Compound	Symmetry	System	Method	Remark	Result
monoclinic SnSi3	Pm	Sb(Sn) (site 3 of 3), 1 in 6	r2SCAN+SOC	-	density of states within about 0.4 eV of the Fermi energy 0.195 states/eV per atom
trigonal BaIrPdO6	P312	(11-20) face, 10.5 Å film	r2SCAN	-	electron work function 5.9 eV
trigonal Sc3In2GaN6	P-3m1	O(N) (next to 3 Ga and 3 In), 1 in 18	r2SCAN+D3(BJ)	-	energy of substitution -2.6 eV
tetragonal scheelite BiVO4	-	Ag(V), 1 in 4	PBEsol	doubtful	total magnetization of the cell 0.267 μB; maximum spin magnetic moment on a single atom 0.064 μB
rhombohedral CaBi2O4	R-3m	two-dimensional structure, 1 layer	LDA	doubtful	directionally averaged hole effective mass (harmonic mean) 2.468 m_0
Rb2HgGeSe4	I-4	-	PBEsol	-	volume per atom 32 A^3/atom
monoclinic Zr2Co12GaSi6	Pm	far pair	MACE-MPA-0 (machine-learned potential)	-	pair binding energy (negative = bound) 0.421 eV
tetragonal Ba3Ni2O6	I4/mmm	-	HSE06	-	magnetization M 0.2 μB per atom
monoclinic Ba4SrAu	P2_1/m	(010) face, 12.5 Å film	PBEsol	-	E_surf 0.4 J/m2
Sc8Te	P-62m	neutral Sc vacancy (12-fold site), 27-atom cell, Sc-rich	PBEsol	-	energy of formation 1.9 eV
tetragonal CsCl2	I4/mmm	Sr(Cs), 1 in 10	r2SCAN+D4	-	total magnetization of the cell 1 μB; maximum spin magnetic moment on a single atom 0.444 μB
monoclinic Ba2LaCu5S6	C2/m	Cl(S) (3-fold site), 1 in 12	PBEsol	doubtful: it relaxed to a cell whose proportions differ from the given one's by over 8%	energy of substitution 0.5 eV
tetragonal RuRh3	I4/mmm	(100) face, 7.5 Å film	HSE06	-	electron work function 5.2 eV
MgHg4STe4	I-4m2	(100) surface, 9.1 Å film	PBEsol	-	ionization energy 5.1 eV
orthorhombic YWN3	Ama2	(010) face, 21.7 Å film	HSE06	-	computed energy gap 2.4 eV
trigonal Ag5Pb2O6	P-31m	-	r2SCAN	-	density of states within about 0.4 eV of the Fermi energy 0.101 states/eV per atom